bare NiSi(010), in the setting Pnma, whose b is the shortest axis, surface Ni atom (bonded to 5 Si, and to 2 Si of the adsorbate; 0.3 Å above the adsorbate-free surface's top heavy atom) beside intact adsorbed Si2H6, coverage 0.89 per nm² by r²SCAN ΔSCF on r²SCAN+rVV10 geometries (remark: its lab check passed, but had no case like this; the thin slab distorts; the surface is metastable, as it has a lower form; at best metastable, as a reacted form is lower) -> ΔBE(Ni 2p3/2) vs. the substrate peak -0.25 eV, initial-state component of the Ni 2p3/2 binding energy shift with respect to the substrate line -0.07 eV, final-state contribution to the Ni 2p3/2 core-level shift relative to the substrate peak -0.18 eV